gas-phase dissociation BH2(SMe)⁺ → BH2⁺ + SMe
functional: ωB97M-V//ωB97X-D3(BJ)
remark: not checked against measurements
fragmentation energy at 0 K: 3.29 eV

gas-phase dissociation Mo(cod)(CO)4⁺ → Mo(cod)(CO)3 + CO⁺, cod: 1,5-cyclooctadiene
functional: ωB97M-V//ωB97X-D3(BJ)
remark: not checked against measurements; far from the other functionals
fragmentation energy at 0 K: 8.94 eV